Simulation summary

Al6PtPd2 (P-3m1, No. 164), compare: elements by DFT (PBEsol) => V0 (PBEsol) 17.03 A^3/atom, E_f (PBEsol) -0.696 eV atom⁻¹
(0 0 1)-oriented AuPdZr surface (Pnma, No. 62) by the study of adsorption in HSE06 (starting from r2SCAN's structures) => HSE06-calculated hydrogen adsorption energy ΔE_H -0.59 eV, OH adsorption energy (HSE06) -1.07 eV, atomic hydrogen adsorption energy minus OH adsorption energy with the HSE06 hybrid functional 0.48 eV
CdBaSiTe4 (P4/nbm, No. 125) by r2SCAN+rVV10 => shear modulus 11 GPa, E-modulus 27 GPa
Li2Ca5(CO3)6·2H2O (Pc) by HSE06+D3 => E_f -2.10 eV atom⁻¹
RbNi12Cu3Zn7Te2 (P4/mmm) by r2SCAN meta-GGA (remark: the magnetic order is undecided) => magnetic moment per atom 0.00 μ_B/atom
Ti3ZrNiMgO10 (P-1, No. 2) by HSE06 hybrid DFT => computed bandgap energy 3.96 eV
WBiBaKO6 (P21/m, No. 11) by r2SCAN meta-GGA => E_f -2.32 eV atom⁻¹
Ti3Li2N4 (R-3m, No. 166) by r2SCAN meta-GGA => atomic volume 9.1 A^3/atom
Sc3CoO6 (R-3, No. 148) by r2SCAN meta-GGA => atomic volume 11.0 A^3/atom
Mn2SiO5 (Pnnm, No. 58) by HSE06 hybrid DFT => computed minimum direct energy gap 2.95 eV
(1 2 1)-oriented Sn4ZnPt5Pd4Sc5 surface (I-4, No. 82) by r2SCAN meta-GGA => surface energy per unit area 1.31 J/m²
IrBaSb2 (Cmcm, No. 63) by r2SCAN+rVV10 => atomic volume 27.0 A^3/atom
(1 0 0)-oriented Zn2GeSiAs4 surface (I-4, No. 82) by r2SCAN meta-GGA => surface energy per unit area 0.84 J/m²
Ta2Hf4C5 (C2/m, No. 12) by r2SCAN meta-GGA => E_f -0.95 eV atom⁻¹
TlZrSc2P2S2 (R-3m, No. 166) by r2SCAN meta-GGA => E_f -1.60 eV atom⁻¹
Hf5Ge2N4 (R-3m, No. 166) by r2SCAN meta-GGA => E_f -1.41 eV atom⁻¹